[PET-OMAD-S (machine-learned potential)] ScTlSe2 [P63/mmc]: elastic constant C44 = 25.63 GPa, Poisson's ratio (Hill average) = 0.275, longitudinal speed of sound in a polycrystal = 3.432 km/s, transverse speed of sound in a polycrystal = 1.912 km/s, elastic Debye temperature = 217.2 K
[PET-OMat-S (machine-learned potential)] AuInTe2 [I-42d, tetragonal]: elastic constant C44 = 21.66 GPa, Poisson's ratio (Hill average) = 0.339, longitudinal speed of sound in a polycrystal = 3.029 km/s, transverse speed of sound in a polycrystal = 1.496 km/s, elastic Debye temperature = 153.6 K
[HSE06 hybrid DFT] Ta2Ni3Ir [R-3m, rhombohedral]: elastic constant C44 = 114.6 GPa, Poisson's ratio (Hill average) = 0.319, longitudinal speed of sound in a polycrystal = 5.193 km/s, transverse speed of sound in a polycrystal = 2.676 km/s, elastic Debye temperature = 375.6 K
[PET-MAD-S 1.6 (machine-learned potential)] Sc6PdAuIn4 [I4/mmm, tetragonal]: elastic constant C44 = 46.15 GPa, Poisson's ratio (Hill average) = 0.291, longitudinal speed of sound in a polycrystal = 4.061 km/s, transverse speed of sound in a polycrystal = 2.205 km/s, elastic Debye temperature = 264.8 K
[PET-OMAD-S (machine-learned potential)] Ga4BP5 [R3m, rhombohedral]: elastic constant C44 = 45.80 GPa, Poisson's ratio (Hill average) = 0.261, Vickers hardness (empirical estimate) = 7.650 GPa, longitudinal speed of sound in a polycrystal = 6.230 km/s, transverse speed of sound in a polycrystal = 3.542 km/s, elastic Debye temperature = 445.0 K
[PET-OMAD-S (machine-learned potential)] RbCu4S3 [P4/mmm, tetragonal]: elastic constant C44 = 19.73 GPa, Poisson's ratio (Hill average) = 0.330, longitudinal speed of sound in a polycrystal = 3.752 km/s, transverse speed of sound in a polycrystal = 1.890 km/s, elastic Debye temperature = 243.8 K
[MACE-MPA-0+D3(BJ) (machine-learned potential)] MgCdPt2O6 [R3, rhombohedral]: elastic constant C44 = 67.50 GPa, Poisson's ratio (Hill average) = 0.355, longitudinal speed of sound in a polycrystal = 5.269 km/s, transverse speed of sound in a polycrystal = 2.498 km/s, elastic Debye temperature = 372.2 K
[DFT (PBEsol)] TiCrSi3C5 [P3m1]: elastic constant C44 = 48.22 GPa, largest spin moment on one atom = 1.681 μB, Poisson's ratio (Hill average) = 0.312, longitudinal speed of sound in a polycrystal = 9.266 km/s, transverse speed of sound in a polycrystal = 4.845 km/s, elastic Debye temperature = 726.1 K
[DFT (PBEsol)] MgTiIrGa [F-43m, cubic]: elastic constant C44 = 116.5 GPa, Poisson's ratio (Hill average) = 0.332
[PET-OMat-S (machine-learned potential)] PdInSn [P63mc, hexagonal]: elastic constant C44 = 21.03 GPa, Poisson's ratio (Hill average) = 0.408, longitudinal speed of sound in a polycrystal = 3.110 km/s, transverse speed of sound in a polycrystal = 1.223 km/s, elastic Debye temperature = 144.8 K
[PET-OMat-S (machine-learned potential)] SnGe2SiS8 [P-4]: elastic constant C44 = 23.33 GPa, Poisson's ratio (Hill average) = 0.181, longitudinal speed of sound in a polycrystal = 3.537 km/s, transverse speed of sound in a polycrystal = 2.207 km/s, elastic Debye temperature = 243.8 K
[SevenNet-0 (machine-learned potential)] CoNiCu [I4mm]: elastic constant C44 = 82.14 GPa, Poisson's ratio (Hill average) = 0.374, longitudinal speed of sound in a polycrystal = 5.571 km/s, transverse speed of sound in a polycrystal = 2.497 km/s, elastic Debye temperature = 373.2 K
[PET-MAD-S 1.6 (machine-learned potential)] CaMgZn2Ga [I-4m2]: elastic constant C44 = 33.72 GPa, Poisson's ratio (Hill average) = 0.318, longitudinal speed of sound in a polycrystal = 4.386 km/s, transverse speed of sound in a polycrystal = 2.265 km/s, elastic Debye temperature = 277.8 K
[DFT (PBEsol)] La2InCu [Fm-3m, cubic]: elastic constant C44 = 17.82 GPa, Poisson's ratio (Hill average) = 0.398, longitudinal speed of sound in a polycrystal = 3.134 km/s, transverse speed of sound in a polycrystal = 1.292 km/s, elastic Debye temperature = 145.4 K
[PET-OMAD-S (machine-learned potential)] scandium(III) selenide [R-3c, rhombohedral]: elastic constant C44 = 39.42 GPa, Poisson's ratio (Hill average) = 0.303, longitudinal speed of sound in a polycrystal = 4.829 km/s, transverse speed of sound in a polycrystal = 2.567 km/s, elastic Debye temperature = 297.9 K
[DFT (PBEsol)] Ta2TiIr [Fm-3m, cubic]: elastic constant C44 = 80.06 GPa, Poisson's ratio (Hill average) = 0.340, longitudinal speed of sound in a polycrystal = 4.720 km/s, transverse speed of sound in a polycrystal = 2.322 km/s, elastic Debye temperature = 308.7 K
[GFN1-xTB (tight binding)] InAl2P2As [P3m1]: elastic constant C44 = 20.90 GPa, Poisson's ratio (Hill average) = 0.327, Vickers hardness (empirical estimate) = 3.886 GPa, longitudinal speed of sound in a polycrystal = 5.224 km/s, transverse speed of sound in a polycrystal = 2.649 km/s, elastic Debye temperature = 310.5 K
[Stillinger-Weber (force field)] Cd2HgZnS4 [P3m1, trigonal]: elastic constant C44 = 31.47 GPa, Poisson's ratio (Hill average) = 0.290, longitudinal speed of sound in a polycrystal = 4.710 km/s, transverse speed of sound in a polycrystal = 2.559 km/s, elastic Debye temperature = 296.7 K
[PET-MAD-S 1.6 (machine-learned potential)] TiRh2In [P4/mmm] (remark: doubtful: it relaxed to a cell whose proportions differ from the given one's by over 8%): elastic constant C44 = 66.50 GPa, Poisson's ratio (Hill average) = 0.370, longitudinal speed of sound in a polycrystal = 4.855 km/s, transverse speed of sound in a polycrystal = 2.207 km/s, elastic Debye temperature = 295.2 K
[SevenNet-l3i5 (machine-learned potential)] Ta4C2PS [P-6m2, hexagonal]: elastic constant C44 = 40.30 GPa, Poisson's ratio (Hill average) = 0.379, longitudinal speed of sound in a polycrystal = 4.680 km/s, transverse speed of sound in a polycrystal = 2.063 km/s, elastic Debye temperature = 289.2 K
[r2SCAN meta-GGA] Sr3PCl3 [Pm-3m, cubic]: elastic constant C44 = 17.16 GPa, Poisson's ratio (Hill average) = 0.232, longitudinal speed of sound in a polycrystal = 4.777 km/s, transverse speed of sound in a polycrystal = 2.822 km/s, elastic Debye temperature = 295.4 K
[GFN1-xTB (tight binding)] Ti4ZrC4 [I4/m]: elastic constant C44 = 111.6 GPa, Poisson's ratio (Hill average) = 0.282, longitudinal speed of sound in a polycrystal = 8.166 km/s, transverse speed of sound in a polycrystal = 4.497 km/s, elastic Debye temperature = 666.9 K
[PET-OMat-S (machine-learned potential)] In4Ga2P3As3 [P3m1, trigonal]: elastic constant C44 = 27.53 GPa, Poisson's ratio (Hill average) = 0.268, Vickers hardness (empirical estimate) = 4.646 GPa, longitudinal speed of sound in a polycrystal = 4.472 km/s, transverse speed of sound in a polycrystal = 2.517 km/s, elastic Debye temperature = 281.0 K
[MACE-MPA-0 (machine-learned potential)] TiRhNi2 [I4/mmm, tetragonal]: elastic constant C44 = 124.4 GPa, Poisson's ratio (Hill average) = 0.310, longitudinal speed of sound in a polycrystal = 6.129 km/s, transverse speed of sound in a polycrystal = 3.217 km/s, elastic Debye temperature = 457.3 K